{"formula": "Ta2CS2", "sg": "R3m, #160", "xc": "r2SCAN+rVV10", "density [g cm⁻³]": 8.83, "cohesive energy E_c [eV/atom]": 6.94, "electronic DOS g(E_F) [per eV per atom]": 0.25}